Simulation summary

Q: What does r2SCAN give for tetragonal ZrVC2 (P4/mmm)?
A: The volume per atom is 11.1 A^3/atom.